Computed values

## interstitial H at the coincidence interface of NiAl(110) with two sheets of graphene, one solute per 1.04 nm² of interface, 9:20 surface-cell match, rotation angle 30°, graphene under 0.8% and -1.2% in-plane strain
r2SCAN+rVV10 results
remark: the same calculation in r2SCAN missed its lab check; an idealized interface, with no sites tried inside the graphene
free-surface minus interface segregation energy per solute atom (Rice-Wang, negative = embrittling), with the solute on the NiAl fracture surface: 0.00 eV
change in ideal work of separation per unit area on solute segregation, solute remaining on the NiAl surface: 0.00 J m⁻²

## ZnGaInO₄ [P2/m, monoclinic], gold-on-gallium substitution, Ga and Zn ordered in rows, charge +1, spin 1/2, about Cs symmetry, nucleus: Ga with 5 O at 1.89 to 2.10 Å, 2.1 Å from the atom with the most spin
PBEsol on HSE06 geometries results
remark: the isotropic part lacks core polarization
Fermi contact term for ⁶⁹Ga: -38.9 MHz
axial hyperfine coupling constant b of ⁶⁹Ga (with A∥ = a + 2b): -0.42 MHz